DFT results

Task: estimate the RPBE result for D022 VAl₃ (+3% (001) biaxial strain) (remark: doubtful).
Answer: density of states within about 0.2 eV of the Fermi level 0.220 states/eV per atom

Task: estimate the PET-OMat-S (machine-learned potential) result for Ta₃Ru₂Al (P4/mmm).
Answer: volume 16.4 Å³/atom